W3MoSe8 (Pmm2, no. 25), neutral W vacancy (site 1 of 3), 24-atom cell by TPSS (remark: doubtful: the moment doesn't fit the electron count, so bands are partly filled on this k-mesh) → net spin moment of the cell 0.750 μB, largest spin moment on one atom 0.109 μB
NaAgSe (P4/nmm, no. 129), neutral antisite Ag on the Na sublattice, 24-atom cell, from the pure elements by LAK (remark: doubtful: it includes the strain energy of another functional's geometry) → formation energy 1.52 eV
In2Ga3AlSb6 (P3m1, no. 156), Ge on the In site (site 2 of 2), 1 in 6 by r²SCAN → lattice constant a 4.428 Å, lattice constant c 21.85 Å, mean distance from the doped site to its 4 nearest neighbours 2.693 Å, change in volume per atom -0.336 %
WSe2, sheet by DFT-LDA → lattice constant a 3.235 Å, lattice constant b 5.832 Å, mean distance to the nearest neighbour 2.519 Å, height between the outermost atoms 3.741 Å, mean distance from Se to its 3 nearest neighbours 2.544 Å